r2SCAN run on ordered Hf0.5Zr0.5O2 in P-1, Ti interstitial (Ti(i)), chemically ordered alloy finished: Bader charge of the Ti atom in charge state +4 = 2.20 e, Bader charge of the Ti atom in charge state +3 = 1.94 e, Bader charge of the Ti atom in charge state +2 = 1.70 e, Bader charge of the Ti atom in charge state +1 = 1.43 e
r2SCAN run on interstitial H near the interface of amorphous HfO2 on amorphous In3GaZn2O8, 0.8 Å into the amorphous In3GaZn2O8 from interface 2, bonded to 1 O at charge +1, bonded to 1 In at charge -1 (remark: one site in one model; shallow levels aren't counted) finished: thermodynamically stable charge state for all Fermi levels in the gap of amorphous In3GaZn2O8 = 1 e
HSE06-D3//r2SCAN+rVV10 run on SiH2 on Si(111) whose top Si atoms each carry one H, coverage 0.87 per nm², reacted: SiH3 (with H from the surface, on Si) (remark: not checked against measurements) finished: E_ads for reactive adsorption from the gas phase (negative if exothermic) = -3.06 eV
transition-state theory on PBEsol with r2SCAN+rVV10's prefactor run on Ru adatom on Ag(111) (remark: the same calculation in r2SCAN+rVV10 missed its lab check on barriers; only a scale, as the barrier is under 3 kT) finished: adatom hop rate per path along the easy diffusion direction at 25 °C = 4.4e+11 s⁻¹, adatom hop rate per path along the easy diffusion direction at 100 °C = 5.8e+11 s⁻¹, adatom hop rate per path along the easy diffusion direction at 250 °C = 7.8e+11 s⁻¹, adatom hop rate per path along the easy diffusion direction at 400 °C = 9.2e+11 s⁻¹
rev-vdW-DF2 on r2SCAN+rVV10 geometries run on SiO2 (amorphous, Si:OH = 6:1, model formula Si36O75H6), reaction Si-O + H2 → Si-H + H-O of one molecule with one Si-O bond, search over bonds of this kind, lowest result (remark: the same calculation in r2SCAN+rVV10 missed its lab check on reaction energies; the glass is a bond-switching model) finished: reaction energy relative to the gas-phase molecule and the pristine glass (negative = exothermic) = 0.54 eV
ωB97M-V/SMD//B3LYP-D4 run on aqueous cleavage of the Si-O bond of Si(C2H5)(OH)2-OSiH3 (a cluster model of a low-k film or a silane's monolayer) by water (helped by H3PO4), 3 extra explicit H2O, [etchant] = 1 M, associative pathway (remark: this method missed its lab check) finished: electronic energy ΔE of the prereaction complex referenced to the free reactants = -45.0 kJ mol⁻¹, ΔE_elec of TS1 (Si-O formation) vs. separated reactants = 6.8 kJ mol⁻¹, electronic energy of the adduct intermediate relative to the separated reactants = 2.0 kJ mol⁻¹, relative electronic energy of TS2 (Si–O scission with 2 H transfers, separated reactants = 0) = 26.7 kJ mol⁻¹, Eel(product complex) − Eel(separated reactants) = -23.3 kJ mol⁻¹
LDA on r2SCAN geometries run on scandium in P6_3/mmc, inclusion of four cubically stacked layers on (0001), for the two interfaces together (remark: not checked against measurements) finished: fault energy per unit area = 318 mJ/m²
r2SCAN run on ferroelectric orthorhombic hafnium dioxide, Ta substitutional on Hf (Ta(Hf)), N↑ − N↓ equivalent to 1 μB at q = -2 and 0 μB at q = -3, higher-lying local minimum at q = -3 (remark: one charge is never the lowest (negative U)) finished: configuration-coordinate difference ΔQ between the q = -2 and q = -3 equilibrium geometries = 8.99 amu^½ Å, maximum atomic displacement between charge states -2 and -3 = 0.51 Å